First-principles data

With DFT (PBEsol), we obtain for Zr2PdZn (space group P4/mmm) a lowest optical phonon frequency at Γ (imaginary shown as negative) of 86.78 cm-1.
Calculations on Br2ClK3 (space group No. 164) (pressure: 2 GPa) with r2SCAN+D4 yield a lowest optical phonon frequency at Γ (imaginary shown as negative) of 72.38 cm-1, an ε_∞ (isotropic average) of 2.503, a long-wavelength index of refraction (isotropic average) of 1.582 and a signed birefringence (n_ε − n_ω) of -0.002.
Calculations on In3Mg2 (space group No. 166) with HISS yield a lowest optical phonon frequency at Γ (imaginary shown as negative) of 39.30 cm-1.
With DFT (r2SCAN), we obtain for AsO6SrV (space group No. 149) a lowest optical phonon frequency at Γ (imaginary shown as negative) of -74.99 cm-1.